[MS1] V5Ir (Cmmm), (010) surface, 18.7 Å film: work function = 4.69 eV
[BLYP] Ba-Mg-In compound Ba6Mg2In (Fmmm, orthorhombic), (100) facet, 12.1 Å thick film: work function = 0.86 eV
[DFT (r2SCAN)] Y-Sc-Ag compound Y3ScAg2 (P4/mmm, tetragonal), (110) facet, 10.1 Å thick film: work function = 3.11 eV
[r2SCAN+SOC] calcium platinum silicide (CaPtSi) (P2_13, cubic), (001) facet, 12.6 Å thick film: work function = 3.80 eV
[r2SCAN+SOC] PtPdCu2 (Fm-3m), (110) surface, 6.3 Å film: work function = 5.20 eV
[DFT (PBEsol)] Nb-W-Mo compound Nb2WMo, slab cut parallel to the (110) plane, approx. thickness 9 Å, Cu instead of the outermost Mo: work function = 4.41 eV
[BEEF-vdW] Ta-W compound Ta5W2 (R-3m, rhombohedral), (0001) facet, 19.5 Å thick film: work function = 3.96 eV
[DFT (PBEsol)] hafnium zirconium selenide (Hf3Zr2Se10), vanadium-for-Zr substitution in a sheet, site fraction 1/4: work function = 5.40 eV
[DFT (r2SCAN)] GeLaPPd (100) surface (P4/nmm, tetragonal), 8.3 Å thick film: work function = 3.75 eV
[DFT (r2SCAN)] Sc-Ru-In compound Sc5Ru4In (P4/mmm, tetragonal), (101) facet, 6.3 Å thick film: work function = 3.58 eV
[r2SCAN+rVV10] Ti2RuNi2Al5 (P4/mmm), (101) surface, 11.4 Å film: work function = 3.98 eV
[DFT (PBEsol)] Ni-Cu-Sn compound Ni3CuSn3 (Cm, monoclinic), (010) facet, 8.1 Å thick film: work function = 4.51 eV
[SCAN+rVV10] Pd-Au-Ag compound Pd2Au5Ag2 (C2/m, monoclinic), (001) facet, 8.1 Å thick film: work function = 5.04 eV
[BLYP] Mg-La-Y compound Mg5La4Y (P4/mmm, tetragonal), (101) facet, 11.4 Å thick film: work function = 1.83 eV
[DFT (r2SCAN)] padmaite (BiPdSe), (001) facet, 9.6 Å thick film: work function = 4.53 eV
[hybrid DFT (HSE06)] La2SSeTe4, Vac_La⁰ defect (next to 4 S, 1 Se and 4 Te) in a sheet, 32 atoms per supercell (remark: doubtful): work function = 5.45 eV
[optB86b-vdW] scandium ruthenium phosphide (ScRu2P2) (I4/mmm, tetragonal), (100) facet, 6.0 Å thick film: work function = 4.66 eV
[DFT (PBEsol)] Pd-Sn compound PdSn (P6_3/mmc, hexagonal), (10-10) facet, 14.1 Å thick film: work function = 4.23 eV
[DFT (PBEsol)] Ti-Cr-Ag compound Ti2CrAg (P4/mmm, tetragonal), (110) facet, 6.4 Å thick film: work function = 4.33 eV
[hybrid DFT (HSE06)] Au-Ag-In compound Au6AgIn2 (P4_2/mnm, tetragonal), (100) facet, 8.9 Å thick film: work function = 4.39 eV
[BEEF-vdW] Cu-Sn compound Cu2Sn3 (P6_3/mmc, hexagonal), (0001) facet, 18.8 Å thick film: work function = 4.40 eV
[hybrid DFT (HSE06)] CaHf4Zn5 (P4/mmm), (110) surface, 4.7 Å film: work function = 3.81 eV
[DFT (PBEsol)] V-Ni compound V3Ni2 (I4/mmm, tetragonal), (110) facet, 7.0 Å thick film: work function = 4.39 eV
[DFT (r2SCAN)] Zr-Pt-Ga compound Zr4PtGa (P4/mcc, tetragonal), (101) facet, 8.4 Å thick film: work function = 3.65 eV